Simulation summary

compound & space group & method & result \\
\hline
CsRbCdBr₄ & P2₁/m & r2SCAN+rVV10 & n-type DOS effective mass 0.42 m_e; effective density of states for electrons at T = 300 K 6.8e+18 per cm³; ΔE to next CB 0.91 eV; m_h* 1.2 m_e; density of states effective mass of holes 2.6 m_e; N_v at 300 K 1.1e+20 per cm³ \\
Cs2Ni2Mo3O12 & P213 & r2SCAN+U & n-type DOS effective mass 14 m_e; effective density of states for electrons at T = 300 K 1.3e+21 per cm³; energy of the next same-spin conduction band above the lowest conduction band 0.00 eV; m_h* 48 m_e; density of states effective mass of holes 12 m_e; N_v at 300 K 1.1e+21 per cm³ \\
RbBiBe₂Cl₈ & R3̄ & r2SCAN+rVV10 & n-type DOS effective mass 7.4 m_e; effective density of states for electrons at T = 300 K 5.1e+20 per cm³; ΔE to next CB 0.00 eV; m_h* 6.7 m_e; density of states effective mass of holes 14 m_e; N_v at 300 K 1.3e+21 per cm³ \\
RbLiSnAs₂ & C2/m & r2SCAN+rVV10 & n-type DOS effective mass 0.16 m_e; effective density of states for electrons at T = 300 K 1.5e+18 per cm³; ΔE to next CB 0.95 eV; m_h* 0.91 m_e; density of states effective mass of holes 2.7 m_e; N_v at 300 K 1.1e+20 per cm³ \\
KSc(SO₄)₂ & P3̄m1 & r2SCAN & n-type DOS effective mass 1.9 m_e; effective density of states for electrons at T = 300 K 6.5e+19 per cm³; ΔE to next CB 0.30 eV; m_h* 4.3 m_e; density of states effective mass of holes 17 m_e; N_v at 300 K 1.7e+21 per cm³ \\
CsSnPS₄ & Pnma & r2SCAN+rVV10 & n-type DOS effective mass 2.3 m_e; effective density of states for electrons at T = 300 K 8.9e+19 per cm³; ΔE to next CB 0.00 eV; m_h* 1.2 m_e; density of states effective mass of holes 3.9 m_e; N_v at 300 K 2e+20 per cm³ \\
CaPd(PO₄)₂ & P3̄ & r2SCAN & n-type DOS effective mass 22 m_e; effective density of states for electrons at T = 300 K 2.6e+21 per cm³; ΔE to next CB 0.00 eV; m_h* 3.0 m_e; density of states effective mass of holes 4.5 m_e; N_v at 300 K 2.4e+20 per cm³ \\
K₃HoY₂Se₆ & C2/m & r2SCAN+rVV10 & n-type DOS effective mass 1.4 m_e; effective density of states for electrons at T = 300 K 4.1e+19 per cm³; ΔE to next CB 0.37 eV; m_h* 0.71 m_e; density of states effective mass of holes 1.4 m_e; N_v at 300 K 4.1e+19 per cm³ \\
LiHg2IO6 & R-3 & r2SCAN & n-type DOS effective mass 0.31 m_e; effective density of states for electrons at T = 300 K 4.2e+18 per cm³; ΔE to next CB 2.10 eV; m_h* 2.3 m_e; density of states effective mass of holes 3.6 m_e; N_v at 300 K 1.7e+20 per cm³ \\
CsNa₂NpO₅ & Immm & r2SCAN & n-type DOS effective mass 36 m_e; effective density of states for electrons at T = 300 K 5.4e+21 per cm³; ΔE to next CB 0.67 eV; m_h* 2.0 m_e; density of states effective mass of holes 2.0 m_e; N_v at 300 K 6.9e+19 per cm³ \\
TlZnAsO₄ & P2₁ & r2SCAN & n-type DOS effective mass 1.5 m_e; effective density of states for electrons at T = 300 K 4.4e+19 per cm³; ΔE to next CB 0.14 eV; m_h* 4.3 m_e; density of states effective mass of holes 8.3 m_e; N_v at 300 K 6e+20 per cm³ \\
C₁₉H₁₄N₄OS & P1̄ & r2SCAN+rVV10 & n-type DOS effective mass 7.4 m_e; effective density of states for electrons at T = 300 K 5.1e+20 per cm³; ΔE to next CB 0.07 eV; m_h* 12 m_e; density of states effective mass of holes 8.1 m_e; N_v at 300 K 5.8e+20 per cm³ \\
PuTa₃O₁₀ & Fddd & r2SCAN & n-type DOS effective mass 11 m_e; effective density of states for electrons at T = 300 K 9.6e+20 per cm³; energy of the next same-spin conduction band above the lowest conduction band 0.00 eV; opposite-spin CB edge relative to the overall CB minimum 0.57 eV; density of states effective mass of holes 35 m_e; N_v at 300 K 5.3e+21 per cm³ \\
PbHfS₃ & Pnma & r2SCAN & n-type DOS effective mass 1.8 m_e; effective density of states for electrons at T = 300 K 5.9e+19 per cm³; ΔE to next CB 0.00 eV; m_h* 1.1 m_e; density of states effective mass of holes 1.7 m_e; N_v at 300 K 5.4e+19 per cm³ \\
alpha-BeI₂ & - & r2SCAN+rVV10 & n-type DOS effective mass 1.4 m_e; effective density of states for electrons at T = 300 K 4.4e+19 per cm³; ΔE to next CB 0.42 eV; m_h* 2.0 m_e; density of states effective mass of holes 6.7 m_e; N_v at 300 K 4.3e+20 per cm³ \\
Rb₃La₂NdTe₆ & C2/m & r2SCAN+rVV10 & n-type DOS effective mass 1.4 m_e; effective density of states for electrons at T = 300 K 4.2e+19 per cm³; ΔE to next CB 0.17 eV; m_h* 0.71 m_e; density of states effective mass of holes 1.3 m_e; N_v at 300 K 3.9e+19 per cm³ \\
SrIn₂F₆ & C2/c & r2SCAN & n-type DOS effective mass 2.8 m_e; effective density of states for electrons at T = 300 K 1.2e+20 per cm³; ΔE to next CB 1.52 eV; m_h* 4.1 m_e; density of states effective mass of holes 6.6 m_e; N_v at 300 K 4.2e+20 per cm³ \\
NaNpMo₂O₈ & I4̄ & r2SCAN & n-type DOS effective mass 4.3 m_e; effective density of states for electrons at T = 300 K 2.3e+20 per cm³; energy of the next same-spin conduction band above the lowest conduction band 0.15 eV; m_h* 7.9 m_e; density of states effective mass of holes 7.3 m_e; N_v at 300 K 5e+20 per cm³ \\
Ag2MnF6 & C2/m & r2SCAN+U & n-type DOS effective mass 4.2 m_e; effective density of states for electrons at T = 300 K 2.1e+20 per cm³; energy of the next same-spin conduction band above the lowest conduction band 0.00 eV; opposite-spin CB edge relative to the overall CB minimum 0.97 eV; m_h* 3.8 m_e; density of states effective mass of holes 4.2 m_e \\
SrCdBiF & P4/nmm & r2SCAN+rVV10 & n-type DOS effective mass 0.16 m_e; effective density of states for electrons at T = 300 K 1.6e+18 per cm³; ΔE to next CB 0.04 eV; m_h* 0.39 m_e; density of states effective mass of holes 3.6 m_e; N_v at 300 K 1.7e+20 per cm³ \\
RbTiIO₆ & P312 & r2SCAN & n-type DOS effective mass 1.3 m_e; effective density of states for electrons at T = 300 K 3.8e+19 per cm³; ΔE to next CB 1.51 eV; m_h* 8.9 m_e; density of states effective mass of holes 20 m_e; N_v at 300 K 2.2e+21 per cm³ \\
PbEu(OH)2Br2 & Cm & r2SCAN & n-type DOS effective mass 1.3 m_e; effective density of states for electrons at T = 300 K 3.6e+19 per cm³; energy of the next same-spin conduction band above the lowest conduction band 0.99 eV; opposite-spin CB edge relative to the overall CB minimum 0.04 eV; density of states effective mass of holes 27 m_e; N_v at 300 K 3.5e+21 per cm³ \\
defect chalcopyrite ZnGa₂S₄ & - & r2SCAN & n-type DOS effective mass 0.25 m_e; effective density of states for electrons at T = 300 K 3.2e+18 per cm³; ΔE to next CB 0.70 eV; m_h* 1.0 m_e; density of states effective mass of holes 3.7 m_e; N_v at 300 K 1.8e+20 per cm³ \\
Fr₂K₄Fe₂O₅ & C2/m & r2SCAN+U & n-type DOS effective mass 0.50 m_e; effective density of states for electrons at T = 300 K 8.8e+18 per cm³; energy of the next same-spin conduction band above the lowest conduction band 1.28 eV; m_h* 7.2 m_e; density of states effective mass of holes 9.8 m_e; N_v at 300 K 7.7e+20 per cm³ \\
C₁₇H₁₂O₃S & P2₁ & r2SCAN+rVV10 & n-type DOS effective mass 8.4 m_e; effective density of states for electrons at T = 300 K 6.1e+20 per cm³; ΔE to next CB 0.00 eV; m_h* 17 m_e; density of states effective mass of holes 10 m_e; N_v at 300 K 8.1e+20 per cm³ \\
B₆N₆H₁₀ & C2/c & r2SCAN+rVV10 & n-type DOS effective mass 3.6 m_e; effective density of states for electrons at T = 300 K 1.7e+20 per cm³; ΔE to next CB 0.11 eV; m_h* 4.9 m_e; density of states effective mass of holes 6.3 m_e; N_v at 300 K 4e+20 per cm³ \\
Y₂GeTe₄ & C2/m & r2SCAN+rVV10 & n-type DOS effective mass 1.0 m_e; effective density of states for electrons at T = 300 K 2.7e+19 per cm³; ΔE to next CB 0.56 eV; m_h* 0.59 m_e; density of states effective mass of holes 1.4 m_e; N_v at 300 K 4e+19 per cm³ \\
Ag2HgGeF8 & P2/m & r2SCAN & n-type DOS effective mass 0.59 m_e; effective density of states for electrons at T = 300 K 1.1e+19 per cm³; ΔE to next CB 2.78 eV; m_h* 14 m_e; density of states effective mass of holes 16 m_e; N_v at 300 K 1.6e+21 per cm³ \\
ZrTiRh₂Bi₂ & Pm & r2SCAN & n-type DOS effective mass 2.2 m_e; effective density of states for electrons at T = 300 K 8.3e+19 per cm³; ΔE to next CB 0.00 eV; m_h* 0.72 m_e; density of states effective mass of holes 2.0 m_e; N_v at 300 K 6.9e+19 per cm³ \\
C11H8O4 & P-1 & r2SCAN+rVV10 & n-type DOS effective mass 4.6 m_e; effective density of states for electrons at T = 300 K 2.5e+20 per cm³; ΔE to next CB 0.02 eV; m_h* 6.3 m_e; density of states effective mass of holes 6.9 m_e; N_v at 300 K 4.5e+20 per cm³ \\
KCu₂(SeO₄)₂(OH)₂ & C2/m & r2SCAN & n-type DOS effective mass 9.9 m_e; effective density of states for electrons at T = 300 K 7.8e+20 per cm³; energy of the next same-spin conduction band above the lowest conduction band 0.40 eV; m_h* 6.3 m_e; density of states effective mass of holes 10 m_e; N_v at 300 K 8.3e+20 per cm³ \\
Ba2Mn2Bi2O & P63/mmc & r2SCAN+rVV10 & n-type DOS effective mass 0.97 m_e; effective density of states for electrons at T = 300 K 2.4e+19 per cm³; energy of the next same-spin conduction band above the lowest conduction band 0.00 eV; m_h* 0.68 m_e; density of states effective mass of holes 1.4 m_e; N_v at 300 K 4e+19 per cm³ \\